First-principles data

| Crystal | Symmetry | System | Theory | Remark | Result |
|---|---|---|---|---|---|
| Si2CN4 | Aea2, orthorhombic | Pb-on-C substitution | r²SCAN | this charge state isn't settled | net atomic charge of Pb from Bader analysis, defect charge state +2 1.38 e |
| fully NH-covered TiN(111), with NH on the N sites that continue the bulk lattice | - | O atom (bonded to O, and to Ti of the surface; one of 2 alike) of intact adsorbed O3, coverage 1.08 per nm² | RPBE ΔSCF on r²SCAN+rVV10 geometries | its lab check passed, but had no case like this; an idealized termination; at best metastable, as a reacted form is lower; a bond of the surface opens | O 1s core-level binding energy (CLBE, Fermi-level reference, aligned to one measured peak) 531.11 eV |
| amorphous ternary oxide containing indium and zinc in a mole ratio of 1 to 3 | - | In atom (bonded to 5 O; 3.14 Å from the defect) at an O vacancy (charge +2; the missing O was bonded to 1 In and 3 Zn; nearest metals Zn at 2.3 Å, Zn at 2.3 Å, Zn at 2.5 Å, In at 2.5 Å and Zn at 3.1 Å) | LAK on r²SCAN geometries | such values missed their lab check, which had only other elements; a learned potential made the glass; includes a lasting rearrangement of the glass | indium-115 quadrupolar coupling C_Q 207 MHz |
| Si | - | substitutional Ge adjacent to a native Si interstitial, net spin 1 μB at charge +1 and 0 μB at charge 0, in a metastable form at charge 0 | HSE06 | one charge is never the lowest (negative U); it has rearranged away from the named sites | generalized coordinate change ΔQ, charge states +1/0 4.98 amu^½ Å; maximum ionic displacement between the +1 and 0 charge states 0.85 Å |
| clean p(2×2)-reconstructed Si0.5Ge0.5(100) surface with asymmetric dimers | - | surface Ge atom (bonded to Si and 2 Ge, and to C of the adsorbate; 0.5 Å below the adsorbate-free surface's top heavy atom) beside intact adsorbed C2H4, coverage 0.82 per nm² | HSE06 ΔSCF on r²SCAN+rVV10 geometries | one random arrangement of the alloy; a 3p hole stands in for the 3d one | BE(Ge 3d5/2) relative to E_vac of the surface prior to adsorption (single-line experimental calibration) 33.93 eV; germanium 3d5/2 core-electron binding energy shift (ΔCEBE) from the same level in the substrate -0.01 eV |
| monoclinic ZrO2(-111) hydroxylated to 4.5 bridged OH groups/nm² | - | C atom (bonded to 3 H and In; 3.5 Å above the adsorbate-free surface's top heavy atom) of intact adsorbed InMe3, coverage 0.75 per nm² | PBEsol ΔSCF on r²SCAN+rVV10 geometries | not checked against measurements; a bond of the surface opens | EB(C 1s) − EB(C 1s, C bonded to 3 H and In in gas-phase InMe3) -1.48 eV |
| CoSi2 | Fm-3m, cubic | Hf on Si's site near Si on Co's site | r²SCAN | - | ΔV_rel, 192-site supercell 19.6 Å^3; minimum interatomic distance between the defect atom and Co 2.38 Å; Bader charge on the Hf point-defect atom 1.54 e |
| SiHCl2(a) → SiHCl(a) + Cl(a) on Ti5Si3(0001)-Si/Ti | - | - | harmonic transition-state theory on rev-vdW-DF2 | this method missed its lab check on barriers; the program warned about an electronic state; no saddle was found on the path | log10 of the rate constant of the forward reaction in s⁻¹ at 200 °C 9.6; log10 of the rate constant of the forward reaction in s⁻¹ at 300 °C 10.4; log10 of the rate constant of the forward reaction in s⁻¹ at 400 °C 11.0; log10 kb (s⁻¹ per site, unit coverages) at 300 °C -0.9 |
| Si on Ga's site near the interface of amorphous Al2O3 on amorphous InGaZnO4 | - | 0.3 Å into the amorphous InGaZnO4 from interface 2, at a site bonded to 5 O | TASK | one site in one model; one charge is only metastable; the glass itself may hold the carrier; not converged with the cell's size; the same calculation in HSE06 missed its lab check | +2/+1 CTL referenced to the VBM of amorphous InGaZnO4 -0.08 eV |
| the reaction Ru(C2H5)Cp(CO)2* → Ru(cyclo[CCHCHCHCH])(C2H5)(CO)2* + H* on Ru(10-15) precovered with 8.9 O per nm² | - | 1.69 nm² cell | harmonic transition-state theory on RPBE//rev-vdW-DF2 | the layer rearranges into a higher form than its reference, and a lower one may exist; the layer has a lower arrangement that the search missed; the search may have missed a lower arrangement of the layer; may be too fast, as any rise to the separated fragments isn't counted | log10 of the rate constant of the forward reaction in s⁻¹ at 200 °C 5.1; log10 of the rate constant of the forward reaction in s⁻¹ at 300 °C 6.6; log10 of the rate constant of the forward reaction in s⁻¹ at 400 °C 7.6 |
| otherwise clean Ge(111)-2×2 with adatoms | - | reaction F* + H* → HF(g) (recombinative desorption) at an adatom and the nearest rest atom (Ge-F and Sn-H), 1.66 nm² cell | transition-state theory on HSE06-D3(BJ)//r²SCAN+rVV10 | r2SCAN+rVV10 missed its lab check on barriers | decadic logarithm of the kinetic constant for passing over the barrier, k in s⁻¹, at 300 °C 2.1; decadic logarithm of the kinetic constant for passing over the barrier, k in s⁻¹, at 400 °C 3.7; decadic logarithm of the kinetic constant for passing over the barrier, k in s⁻¹, at 500 °C 5.0 |
| TaN | P-62m, hexagonal | ε-phase structure, in tension along [2-1-10], other stresses relaxed | r²SCAN | - | volumetric strain at a tensile strain of 20.9% 12.3 %; volumetric strain at a tensile strain of 21.2% 12.5 %; volumetric strain at a tensile strain of 22.5% 13.4 % |
| amorphous ternary oxide containing gallium and zinc in a mole ratio of 1 to 1 | - | O atom (of a hydroxyl; neighbours Ga at 2.02 Å (which has 6 O), Zn at 2.11 Å (3 O), Zn at 2.12 Å (4 O); H at 0.983 Å; 0.98 Å from the defect) at interstitial H (charge -1; as a hydroxyl; nearest metals Zn at 2.2 Å, Zn at 2.3 Å, Ga at 2.4 Å, Ga at 2.5 Å and Zn at 2.6 Å) | r²SCAN ΔSCF | a learned potential made the glass; metals trap two of the electrons; includes a lasting rearrangement of the glass; without the cell's charged background, about 0.2 eV higher per unit of positive charge | ΔBE(O 1s) relative to the O mean in the defect-free film 0.94 eV |
| MgO | Fm-3m | Cu on Mg's site, net spin 1 μB at charge 0 and 0 μB at charge -1 | DD-r²SCAN | such values missed their lab check | structural relaxation energy of the q = 0 state from the atomic positions of the q = -1 state 1.48 eV; S (q = 0, from the q = -1 geometry) 21; energy of the effective phonon mode at charge 0, 1D configuration coordinate for the 0/-1 transition 67 meV; structural relaxation energy of the q = -1 state from the atomic positions of the q = 0 state 1.51 eV; S (q = -1, from the q = 0 geometry) 21; energy of the effective phonon mode at charge -1, 1D configuration coordinate for the 0/-1 transition 66 meV |
| tungsten interstitial in amorphous Cu50Zr50 | - | relaxed from the largest voids, mean over sites | RPBE on r²SCAN geometries | not checked against measurements; a learned potential made the glass | incorporation energy with respect to bulk W 1.15 eV |
| hafnon (HfSiO4) | - | B-on-Si substitution adjacent to a F-on-O substitution, charge 0, atom: F with 2 Hf at 2.08 to 2.21 Å, 1 B at 2.25 Å and 2 O at 2.39 to 2.45 Å, part of the defect | HSE06 ΔSCF on r²SCAN geometries | such values missed their lab check, which had only other elements | F 1s core-level binding energy shift relative to substitutional F on the O site in charge state +1 -3.06 eV |
| As substitutional at the W site of freestanding single-layer 2H-WSe2 | - | - | r²SCAN+rVV10 | such values missed their lab check | ε(+1/0) − Ev 0.00 eV; donor ionization energy (+1/0) 1.70 eV; defect level ε(+1/0) with respect to the vacuum level -5.34 eV; acceptor ionization energy (0/-1) 0.93 eV; Ec − ε(0/-1) 0.77 eV; defect level ε(0/-1) with respect to the vacuum level -4.41 eV |
| monoclinic HfO2 | P21/c, monoclinic | Sc-on-Hf substitution adjacent to a Cu interstitial, net spin 1 μB at charge -1 and 0 μB at charge -2 | DD-r²SCAN | one charge is never the lowest (negative U); such barriers missed their lab check, and real ones can be far lower | ΔEb for electron capture, q = -1 (classical, from potential energy curves along the configuration coordinate) 0.01 eV; nonradiative electron capture barrier in the Marcus approximation, charge state -1 before capture 0.01 eV |
| HfC | Fm-3m, cubic | migration of the Ge interstitial | r²SCAN | - | Q_Bader(Ge), lowest-energy state -0.89 e; magnetic moment of the germanium atom in the minimum-energy configuration 0 Bohr magnetons; ΔV_rel (ground state) 19.7 Å^3; shortest Ge-C distance in the lowest-energy state 2.07 Å; shortest Ge-Hf distance in the lowest-energy state 2.51 Å |
| 3C-SiC:B (F-43m, 1.56% of Si sites, [B] = 7.6×10²⁰ cm⁻³) | - | periodic array of neutral dopants, at the undoped r2SCAN lattice, no spin-orbit coupling | TASK on r²SCAN geometries | not checked against measurements | free-hole-to-acceptor ratio p/NA 1 |
| Mg substituting for Al at the coincidence interface of RuAl(110) with O-terminated α-quartz SiO2(0001) | - | most stable site, one solute atom per 1.26 nm², matched at 10:6 surface cells, rotated by 0°, SiO2 strained by 1.1% and -1% | r²SCAN | an idealized interface, with no sites tried inside the SiO2; the partner has distorted; may not be fully relaxed; the host has moments that may be an artifact; the interface was relaxed in a higher electronic state | distance from the Mg solute to the nearest O atom 2.01 Å; Bader charge on the Mg solute atom 1.71 e; site volume of the Mg solute from Voronoi tessellation 14.5 Å^3 |
| oxygen vacancy (V_O) close to the interface of gallium-terminated GaAs(001) with HfO2 | - | 3.5 Å into the amorphous HfO2 from interface 2, the lower cation-terminated (001) face of GaAs against HfO2, at a site bonded to 2 Hf | r²SCAN | one site in one model; shallow levels aren't counted; includes a wider rearrangement of the stack; the defect moves or rebonds away from this site; a lower structure may be missing | stable charge state across the GaAs band gap 2 e |
| bare alpha-Al2O3 (0001) | - | surface Al atom (bonded to 3 O, and to Cl of the adsorbate; 0.4 Å above the adsorbate-free surface's top heavy atom; Al-O 1.72 to 1.75 Å, Al-adsorbate Cl 2.28 Å; one of 3 alike) beside the adsorbed product of the step SiCl3* → SiCl2* + Cl* (earlier: Si2Cl6 dissociates at its bond to SiCl3; SiCl3 = trichlorosilyl), coverage 0.73 per nm² | r²SCAN ΔSCF on r²SCAN+rVV10 geometries | its lab check passed, but had no case like this; its calibration, in a metal, may not carry over; the product may have lower forms | BE(Al 2p3/2) relative to E_vac of the surface prior to adsorption (single-line experimental calibration) 78.45 eV |
| Ge | - | substitutional C adjacent to a H interstitial, at the measured lattice, charge 0, spin 1/2, about C3v symmetry, nucleus: Ge with 4 Ge at 2.44 to 2.45 Å, 5.98 Å from the atom with the most spin, mean of 3 alike | HSE06 | - | spin-up minus spin-down electron count in the atom's Voronoi cell 0.022 electrons; PAW-sphere s spin population of the atom 0.003 electrons; PAW-sphere p spin population of the atom 0.011 electrons |